LuAs3O9 (Cc); r2SCAN+rVV10; bulk elastic modulus: 34 GPa